First-principles data

Calculations on an atomically thin sheet of ε-InSe (2 monolayers) with PBE+D3(BJ) yield an ionization potential (IP) of 5.64 eV. Calculations on GeSb2S2Te2 (R3m) with rev-vdW-DF2 (remark: doubtful) yield a harmonic average of the effective mass of holes over crystal directions of 0.955 m0. With SCAN, we obtain for the point defect V_{Sn}^0 (site 1 of 5) in Sn5SiGe6 (P3m1) (36-atom supercell, referenced to the pure elements) (remark: doubtful: it includes the strain energy of another functional's geometry) a formation enthalpy of 2.44 eV. Calculations on a neutral W-on-Ti antisite (site 2 of 2) in TiWN2 (Cm) (24-atom cell) with MS2 yield a density of states N(E) averaged over approximately EF ± 0.4 eV of 0.198 states/eV per atom. Calculations on the (111) surface of γ′-Ni3Al (film 6.1 angstroms in thickness) with r2SCAN meta-GGA yield a density of states N(E) averaged over approximately EF ± 0.2 eV of 0.727 states/eV per atom, a spin polarization near EF of -46.65 % and a largest atomic spin magnetic moment of 0.450 μB. With r2SCAN meta-GGA, we obtain for the point defect As_{Te} (site 2 of 4) in ordered PtS0.25Se0.75Te (P3m1) (As doping level: 25%) a density of states N(E) averaged over approximately EF ± 0.4 eV of 0.322 states/eV per atom. Calculations on ordered Sn0.75Ge0.25O2 (C222) with DFT (PBEsol) yield an average bond length from Ge to its 6 closest atoms of 1.932 Å. Calculations on a neutral vanadium-on-tantalum antisite in tantalum vanadium carbide (TaVC) (P3m1) (supercell of 27 atoms) with r2SCAN meta-GGA yield a density of states N(E) averaged over approximately EF ± 0.4 eV of 0.437 states/eV per atom. With DFT (PBE), we obtain for the (110) surface of IrCu (P4/mmm) (3.8 Å film) (remark: doubtful: it includes the strain energy of another functional's geometry) a surface formation energy of 2.21 J m⁻². With MACE-MPA-0 (machine-learned potential), we obtain for the (11-20) surface of SnGe2Se2Te (P3m1) (film 4.2 angstroms in thickness) a surface formation energy of 0.15 J m⁻². Calculations on Te substituting for Br in HgBrI (P-4m2) (25% Te) with PBE+D3(BJ) yield a c-axis length of 11.70 Å, an average distance from the impurity site to the 2 nearest atoms of 2.728 Å and a volume change per atom of -0.165 %. Calculations on the point defect Bi_{Ge} (site 4 of 5) in ordered Ge0.625Si0.375 (P3m1) (1 of 45 replaced) with DFT (PBEsol) yield a calculated occupied-unoccupied gap of 0.000 eV. Experiment gives HfO2 (phase not stated) a band gap of 5.68 eV (approximate value). Calculations on HfO2 (P42/nmc) with AM05+U yield a calculated maximum gap around the Fermi energy of 4.548 eV and a calculated occupied-unoccupied gap of 4.548 eV. Calculations on Ni2GeSi (Pmn21) with DFT (PBEsol) yield a density of states N(E) averaged over approximately EF ± 0.2 eV of 0.257 states/eV per atom, an arithmetic mean of the Voigt and Reuss shear moduli of 78.25 GPa and a Young's modulus (Voigt–Reuss–Hill average) of 203.3 GPa. With PET-MAD-S 1.6 (machine-learned potential), we obtain for Ag substituting for Mg in Li7Mg (P-6m2) (1 in 6) an energy of substitution of -0.35 eV. Calculations on a neutral N interstitial in Co3In2S2 (R-3m) (28-atom cell) with DFT (PBEsol) yield a greatest distance moved by any host atom of 0.544 Å.